formula	symmetry	method	remark	electronic contribution to the thermal conductivity (WF law, PBEsol, 300 K) [W m⁻¹ K⁻¹]	Pugh ratio (K/G)	longitudinal sound velocity [km/s]	transverse speed of sound [km/s]	Debye sound velocity v_D [km/s]	Θ_D [K]	glass limit of κ_lat [W m⁻¹ K⁻¹]
Ti4GeSi7	P-1	DFT (r2SCAN)	metallic, and in good metals electrons carry most of the heat	39	1.20	7.95	5.00	5.50	673	1.7